Computed values

Sr4OF6 [P42/nmc] by DFT (r2SCAN) => shear modulus of elasticity 30.1 GPa, elastic modulus 79.0 GPa, negative ratio of transverse to axial strain 0.31, density 4.13 g cm⁻³, bulk modulus −V(∂P/∂V) 70.1 GPa, universal anisotropy 0.02
K2HgCl4·H2O [Pbam] by DFT (r2SCAN) => number of 3p electrons per potassium atom in filled states 6.0, barycentre of the filled part of the K 3p band referenced to the valence band edge Ev -11.45 eV, number of 5d electrons per mercury atom in filled states 9.9, barycentre of the filled part of the Hg 5d band referenced to the valence band edge Ev -5.15 eV, number of 2p electrons per oxygen atom in filled states 5.0, barycentre of the filled part of the O 2p band referenced to the valence band edge Ev -3.70 eV
Sr2BiIrO6 [R-3] by DFT (r2SCAN) => shear modulus of elasticity 39.3 GPa, elastic modulus 107 GPa, negative ratio of transverse to axial strain 0.37, density 7.81 g cm⁻³, bulk modulus −V(∂P/∂V) 131 GPa, universal anisotropy 1.4
ZnIn2Te2Se2 [P1] by r2SCAN+rVV10 => stiffness coefficient c24 -6.8 GPa, stiffness coefficient c25 0.0 GPa, stiffness coefficient c26 -0.2 GPa, stiffness coefficient c34 -6.8 GPa, stiffness coefficient c35 -0.2 GPa, stiffness coefficient c36 0.0 GPa
Li2CuPtO4 [P2/m] by DFT (r2SCAN) => VB1–VB2 splitting in the spin channel of the VBM 0.09 eV
Y2ScPt9 [P4/mmm] by DFT (r2SCAN) => L* 81, colour parameter a* -4, CIELAB b* -5, CIELAB chroma 7
BaNi2Rh [Pmmn] by DFT (r2SCAN) => real permittivity ε′ at 633 nm -2.1, dielectric loss factor ε″ at 633 nm wavelength 14
CaAg2In3 [Immm] by DFT (r2SCAN) => average Ca Bader charge 1.38 e, average Ag Bader charge -0.70 e, average In Bader charge 0.00 e
Ta2MnPd8 [C2/m] by DFT (r2SCAN) => abs(m_spin) on Mn (SOC) 4.22 Bohr magnetons
MgMn2(PO4)2 [C2/c] by r2SCAN+U => me* 0.52 mₑ
EuGdCuS3 [Cmcm], europium-151 Mössbauer spectra by DFT (r2SCAN) => δIS (Eu, rel. to EuF3) -12.5 mm/s, e²qQ for Eu -8.29 mm/s, principal EFG component Vzz at the Eu site -6.59 ×10²¹ V/m², quadrupole asymmetry parameter for europium 0.76
V6PdSn [Pm-3] by DFT (r2SCAN) => abs(m_spin) on V (SOC) 1.10 Bohr magnetons
La2PtCuSn4 [Amm2] by DFT (r2SCAN) => average Bader volume of La 24.5 Å^3, average Bader volume of Pt 26.2 Å^3, average Bader volume of Cu 17.1 Å^3, average Bader volume of Sn 26.8 Å^3
BaPdN [P42/mmc] by DFT (r2SCAN) => volume-specific absorption cross-section σ_abs/V of a small sphere in H₂O (400–700 nm) 15 μm²/μm³, volume-specific absorption cross-section σ_abs/V of a small sphere in H₂O (700–1350 nm) 18 μm²/μm³
Sc2RuGaC [P4/mmm] by DFT (r2SCAN) => imaginary dielectric function ε2 (interband only) at 0.5 eV 23, imaginary dielectric function ε2 (interband only) at 0.75 eV 13, imaginary dielectric function ε2 (interband only) at 1 eV 14, imaginary dielectric function ε2 (interband only) at 1.25 eV 16, imaginary dielectric function ε2 (interband only) at 1.5 eV 22, imaginary dielectric function ε2 (interband only) at 2 eV 18
C12H8Br2O4S2 [C2/c] by r2SCAN+SOC => valence-band spin splitting 0.00 meV, valence-band spin-splitting constant 0.00 eV Å, conduction-band spin splitting 0.00 meV, spin-splitting coefficient αCB 0.00 eV Å